DFT results

compound  space group  theory  remark  net magnetization [Bohr magnetons per atom]
UNi₄Pt  F4̄3m  r2SCAN meta-GGA  -  0.03
B3 AlP  -  r2SCAN+rVV10  -  0.00
Y₂MnFeO₆  P2₁/c  r2SCAN meta-GGA  the magnetic order is undecided  0.10
MgGaAlTe₄  I4̄  HSE06 hybrid DFT  -  0.00